First-principles data

[LDA+U] MnTiBr6 in R-3: maximum site-projected spin moment = 4.447 μB
[MS0] CsMnFeO6 in P-31c (remark: not the ground state): maximum site-projected spin moment = 2.171 μB
[AK13] ZnMoF6 in R-3: maximum site-projected spin moment = 1.849 μB
[r2SCAN] MnBi2O6 in P-31m (remark: doubtful: the cell's symmetry or starting geometry may have kept it from a lower structure): maximum site-projected spin moment = 2.949 μB
[LDA+SOC] spinel nickel orthogermanate: maximum site-projected spin moment = 1.509 μB, magnitude of the largest atomic orbital magnetic moment = 0.173 μB; vs measured: ordered moment 2.2 μB (spinel, for Ni, neutron diffraction)
[r2SCAN] CsReF6 in R-3m: maximum site-projected spin moment = 1.681 μB
[r²SCANh] CaCoS2O8 in C2/m, uniaxially strained by +1% along [100]: maximum site-projected spin moment = 2.774 μB
[HSE06] CsErCdTe3 in Cmcm, uniaxially strained by +1.5% along [001]: maximum site-projected spin moment = 3.004 μB